| Crystal | Symmetry | Method | Bulk modulus [GPa] |
|---|---|---|---|
| triclinic RbCdIrI2Br2Cl2 | P1, triclinic | PET-MAD-S 1.6 (machine-learned potential) | 15 |